1. intermetallic PdNi5 (P-3m1, no. 164), (10-10) face, 11.0 Å film: DFT (PBEsol) surface formation energy 2.24 J m⁻²
2. intermetallic Mg5Y3 (Cmmm, no. 65), Li dopant on a Mg site (site 3 of 3), 1 in 20: DFT (PBEsol) ΔE_sub 0.42 eV
3. MgZrSb (magnesium zirconium antimonide) (P4/nmm, no. 129): SevenNet-0 (machine-learned potential) ΔEf -0.38 eV/atom
4. kesterite-type CZGeS, Ta dopant on a Ge site, 1 in 4: hybrid DFT (HSE06) (remark: doubtful: it includes the strain energy of another functional's geometry) ΔE_sub -0.44 eV
5. intermetallic SrTaIr2Al (I-4m2, no. 119), neutral vacancy on the Ir sublattice, 25-atom cell: MS-B86bl electronic density of states near the Fermi level (within about 0.4 eV) 0.700 states/eV per atom
6. Sc8Se3S4 (C2/m, no. 12), neutral Se interstitial, 30-atom cell: DFT (PBEsol) electronic density of states near the Fermi level (within about 0.4 eV) 0.488 states/eV per atom
7. HgZn3S2Se2 (Pmm2, no. 25): PET-OMat-S (machine-learned potential) volume 23.5 Å³ per atom
8. CaZn3Ge2 (calcium zinc germanide) (C2/m, no. 12), (100) face, 21.5 Å film: HSE12s work function φ 4.16 eV
9. Ag3SbF12 (P-1, no. 2), neutral vacancy on the F sublattice (site 6 of 6), 32-atom cell, from the pure elements: DFT (PBEsol) E_form 3.06 eV
10. intermetallic VWIr2 (P4/mmm, no. 123), neutral vacancy on the Ir sublattice, 32-atom cell: DFT (r2SCAN) avg. 1NN radial relaxation around the defect (+ outward, − inward) -0.005 angstrom, displacement d_max of the most displaced host atom 0.144 angstrom
11. intermetallic Ca5Pt2 (C2/c, no. 15), (001) face, 11.2 Å film: hybrid DFT (HSE06) electronic density of states near the Fermi level (within about 0.2 eV) 0.411 states/eV per atom
12. CsPbTlCl6 (cesium lead thallium chloride) (P312, no. 149), (11-20) face, 14.4 Å film: DFT (PBEsol) calculated minimum direct band gap 2.037 eV
13. Na2LiCoH6 (sodium lithium cobalt hydride), (110)-oriented film, about 7 Å thick: DFT (PBEsol) lattice constant a 4.932 angstrom, lattice constant b 6.975 angstrom, vertical distance between the top and bottom atoms 7.164 angstrom
14. intermetallic Ir5ZnAl4 (P4/mmm, no. 123): DFT (r2SCAN) electronic density of states near the Fermi level (within about 0.2 eV) 0.121 states/eV per atom
15. CaPtGe (calcium platinum germanide) (P-62m, no. 189): PET-OMat-S (machine-learned potential) modulus of rigidity (Hill average) 32.50 GPa, Young's modulus (Voigt–Reuss–Hill average) 86.43 GPa, C11 120.3 GPa, C12 64.99 GPa, C13 67.06 GPa, C33 122.8 GPa
16. intermetallic Hf2Nb2In (I4/mmm, no. 139): DFT (r2SCAN) electronic density of states near the Fermi level (within about 0.4 eV) 0.841 states/eV per atom
17. ordered Mg0.4Cd0.6S (I-4m2, no. 119), (100) face, 8.2 Å film: hybrid DFT (HSE06) calculated minimum direct band gap 3.186 eV
18. BaLaTe2 (barium lanthanum telluride) (P4/mmm, no. 123), neutral vacancy on the La sublattice, 32-atom cell, from the pure elements: r2SCAN+D4 E_form 1.60 eV
19. intermetallic Hf6CrSn2 (P-62m, no. 189): DFT-LDA (remark: doubtful: it includes the strain energy of another functional's geometry) ΔEf -0.27 eV/atom
20. In6Bi2SbSe3 (C2/m, no. 12): BEEF-vdW volume 29.5 Å³ per atom
21. La4IrSe2S (P2/m, no. 10), neutral Se on the S site, 32-atom cell: DFT (PBEsol) electronic density of states near the Fermi level (within about 0.4 eV) 0.691 states/eV per atom
22. Rh2Pt (Pnma), (100) surface, 5.4 Å film: AM05 electronic density of states near the Fermi level (within about 0.2 eV) 2.297 states/eV per atom
23. InGa2PSb2 (Cm, no. 8), (010) face, 6.4 Å film: DFT (PBEsol) IP 4.76 eV
24. manganese gallium sulfide (I-4, no. 82), Pb dopant on a Ga site (site 1 of 2), 1 in 10: DFT (r2SCAN) ΔE_sub 1.93 eV
25. intermetallic Co3AgCu2 (P3m1, no. 156): EAM (force field) bulk elastic modulus 140 GPa
26. intermetallic Ag7Cu (P4/mmm, no. 123), (110) face, 6.1 Å film: EAM (force field) surface formation energy 0.96 J m⁻²
27. gallium monophosphide (R-3m, no. 166), (0001) face, 19.1 Å film: hybrid DFT (HSE06) work function φ 4.52 eV [expt.: GaP (F-43m): work function 4.8 eV]
28. Ge5Si (P-1, no. 2), Ga dopant on a Ge site (site 5 of 5), 1 in 20: DFT (r2SCAN) lattice constant a 3.966 angstrom, lattice constant b 6.899 angstrom, unit cell dimension c 10.56 angstrom, mean dopant–neighbour distance over the 4 closest atoms 2.426 angstrom, change in cell volume per atom 0.067 %
29. Pt4S4Se3Te (P3m1, no. 156), neutral interstitial H atom, 36-atom cell: r2SCAN+rVV10 displacement d_max of the most displaced host atom 0.241 angstrom
30. NbW2S5Te, neutral vacancy on the W sublattice (next to 4 S and 2 Te) in a sheet, 27-atom cell: HISS+SOC electronic density of states near the Fermi level (within about 0.4 eV) 0.242 states/eV per atom
31. MoVS3Se (P1, no. 1), Ta dopant on a Mo site (next to 4 S and 2 Se), 1 in 4: vdW-DF electronic density of states near the Fermi level (within about 0.4 eV) 0.594 states/eV per atom, spin polarisation near the Fermi level -3.94 %, total magnetization of the cell 1.576 Bohr magnetons, maximum local spin moment 0.517 Bohr magnetons
32. L12 Fe3Pt, Sn dopant on a Pt site, 1 in 8: DFT (r2SCAN) (remark: doubtful: it includes the strain energy of another functional's geometry) ΔE_sub 1.48 eV